Simulation summary

r2SCAN+SOC run on sodium palladium thallium fluoride NaPdTl2F6 (No. 139), (100)-oriented surface, 8.9 Å thick finished: density of states within about 0.2 eV of the Fermi energy = 0.519 states/eV per atom